## As8 Bi23 Mo1 Te24 [P1]
r2SCAN+rVV10 results
calculated electronic band gap: 0.00 eV

## K2CuVS4 [Fddd]
r2SCAN results
calculated electronic band gap: 1.07 eV

## TlAg6V5F36 [C2/m]
r2SCAN results
remark: the magnetic order is undecided
magnetic moment per atom: 0.04 μB per atom

## Ni9 Pt1 [Cmmm]
r2SCAN results
formation energy: -0.03 eV per atom
experimental value: Pt0.1Ni0.9 (alloy, Fm-3m): formation enthalpy -2.72 kJ/mol (298 K, solid solution, from solid Pt and Ni)